First-principles data

Sb on Ta's site in amorphous Ta50N32O18, mean over sites; RPBE on r²SCAN geometries (remark: not checked against measurements; a learned potential made the glass); substitution energy relative to bulk Sb and bulk Ta 2.83 eV
Mo(111) slab with a single Rh-for-Mo substitution at 2.5 Å depth; r²SCAN+rVV10 on rescaled rev-vdW-DF2 geometries (remark: the same calculation in rev-vdW-DF2 missed its lab check on pure metals); substitutional formation energy E_form (Rh supplied by solid rhodium, Mo removed to solid molybdenum) 0.70 eV; E_segr from a like site at 5.2 Å depth to this site (negative if exothermic) -0.01 eV
Pd(100) slab with a single Sc-for-Pd substitution at 1.9 Å depth; RPBE on rescaled rev-vdW-DF2 geometries (remark: the same calculation in rev-vdW-DF2 missed its lab check on pure metals); substitutional formation energy E_form (Sc supplied by solid scandium, Pd removed to solid palladium) -3.81 eV; E_segr from a like site at 3.9 Å depth to this site (negative if exothermic) -0.20 eV
Be on W's site in amorphous W39Si23N38, mean over sites; RPBE on r²SCAN geometries (remark: not checked against measurements; a learned potential made the glass; the glass settled further at some sites); substitution energy relative to bulk Be and bulk W 0.01 eV